DFT results

R3c-LiNbO3, 180° wall on (11-20), Y domain wall, ε_xx = ε_yy = -3% with z along the polar axis | r2SCAN+rVV10 (remark: not checked against measurements) | σ_DW 194.1 mJ/m² | areal energy barrier for rigid domain-wall motion by one step 62.1 mJ/m² | critical field for barrierless motion of the entire domain wall at 0 K 7.8 MV/cm | polarization change across the domain wall 179.8 μC cm⁻² | expansion perpendicular to the domain wall -1 pm | largest Bloch-like polar displacement in the wall 0.03 Å
180° (010) wall between ferroelectric domains of Pca21 orthorhombic Hf0.250Zr0.750O2, tetragonal distortion pattern reversed across the wall, polar layers aligned, Pbca-like at the wall, single random configuration of 168 sites | r2SCAN on r2SCAN+rVV10 geometries (remark: not checked against measurements) | σ_DW -18 mJ/m²